GaVCGe in P3m1, at 3 GPa
functional: LDA
remark: doubtful
net moment: 0.09 μB/atom

PdCu2AuSn2 in I4mm, #107
functional: PET-OMat-S (machine-learned potential)
remark: without LO-TO splitting
top optical phonon: 182 cm-1

RbGeBrI2 in Cm, #8
functional: GGA-PBEsol
hole mass (harmonic mean over directions): 0.125 m_e

NiO (nickel oxide) in P42/mnm, #136, on the lattice of ZnO
functional: GGA-PBE
mean distance to the nearest neighbour: 1.985 Å
mean distance from the Ni site to its 4 nearest neighbours: 2.005 Å

Au2Te2S, nanosheet
functional: GGA-PBE
energy of formation: 0.14 eV/atom

SnSi5C6 in P3m1, #156, -3% biaxial strain in the (0001) plane
functional: GGA-PBE
hole mass (harmonic mean over directions): 0.610 m_e
mean in-plane stress, positive in tension: -17.07 GPa

willemite-II silicon nitride, -1% biaxial strain in the (111) plane
functional: HSE06@PBE
calculated smallest direct gap: 5.666 eV
observed: unstrained Si3N4 (c (cubic), Fd-3m): band gap = 4.8 eV

C2GeSi5 in Cm, #8
functional: LAK
remark: doubtful: it includes the strain energy of another functional's geometry
energy of formation: 0.52 eV/atom

Ti2N2O in Cmc21
functional: RPBE
calculated band gap: 2.03 eV

LaCu in Pnma
functional: WC
remark: doubtful
density of states within about 0.2 eV of the Fermi level: 0.701 states/eV per atom

HfS2, sheet, +3% uniaxial strain in its plane, at right angles to a shortest lattice vector
functional: HSE
ionization energy: 6.89 eV

Ge2Si3C3Sn2 in R3m, #160
functional: GGA-PBE
volume: 17.2 Å³/atom

Ca2C in R-3m, #166, on the lattice of Ca2N
functional: PBE+D3(BJ)
mean distance to the nearest neighbour: 2.464 Å
mean distance from the C site to its 6 nearest neighbours: 2.464 Å

Ni3HgC in Pm-3m
functional: MACE-MPA-0 (machine-learned potential)
remark: without LO-TO splitting
top optical phonon: 415 cm-1

ZrWMo2N4 in P2/m, #10, +1.5% uniaxial strain along [010]
functional: RPBE
density of states within about 0.2 eV of the Fermi level: 0.465 states/eV per atom

CdCuO2 in P4/mmm, #123
functional: AM05
lowest optical phonon at the zone centre (negative if imaginary): -169.8 cm⁻¹